Simulation summary

According to PBEsol, La2S2Te (P-3m1) has a cell volume per atom of 29.1 Å^3/atom.

According to B3LYP, MgLa2MnO6 (R-3) has a magnetic moment of 0.30 μB per atom.

According to PET-OMat-S (machine-learned potential), PbSiGe2 (Pmm2) (+1.5% (001) biaxial strain) has a cell volume per atom of 27.7 Å^3/atom.

At the sX-LDA level, AlIn2Se3 (P1) (+2.4% [010] uniaxial strain) shows a theoretical band gap of 1.25 eV.

At the PBEsol level, Sc3FeO6 (Cmc2_1) (remark: not the ground state) shows an enthalpy of formation of -3.00 eV atom⁻¹.

At the HISS level, BaSrCaLaTe4 (P2/m) shows a cell volume per atom of 36.3 Å^3/atom.

At the PBEsol+DMFT level, ordered Zr0.75Ti0.25As (P3m1) shows a long-time d-shell moment in the paramagnet (maximum over sites) of 0.140 μB, a maximum equal-time d-shell moment of 1.617 μB and a quasiparticle mass renormalisation of 1.074.

At the r²SCAN+SOC level, Sc4Ag2HgAl (R-3m) shows a cell volume per atom of 20.2 Å^3/atom.

At the optB88-vdW level, CsRhS2 (R3m) (remark: without LO-TO splitting) shows a highest phonon wavenumber at q = 0 (without LO–TO splitting) of 317 1/cm.

At the PET-OMat-S (machine-learned potential) level, ordered Ga1.5Al0.5NP (Pm) (remark: without LO-TO splitting) shows a highest phonon wavenumber at q = 0 (without LO–TO splitting) of 646 1/cm.

At the PET-OMat-S (machine-learned potential) level, Zn6S3Se2Te (R3m) shows an incompressibility of 58 GPa.

At the HSE06+D3(BJ) level, CO2 (Pbcn) (at 6 GPa) shows a theoretical band gap of 8.79 eV.

According to r²SCAN, LaBiIn2O6 (Pmn2_1) (-0.5% (010) biaxial strain) has a median energy of optical transitions of 7.247 eV.

According to PBEsol, In2Ga2B4AsP7 (P1) (P1 site ordering, fraction of unlike pairs = 26%) (remark: doubtful: a label or description may not fit the structure that was computed) has an enthalpy of formation of -0.11 eV atom⁻¹.

At the HSEsol level, niobium hemicarbide (Nb2C) (P-3m1) (-1% (11-20) biaxial strain) shows a cell volume per atom of 13.5 Å^3/atom.

According to r²SCAN+D3(BJ), C18H10Cl2O2S2 (P-1) (under uniaxial strain of -3.6% in the [100] direction, other dimensions fixed) has a lowest q = 0 optical phonon frequency ν_opt (minus sign if imaginary) of 62.01 1/cm.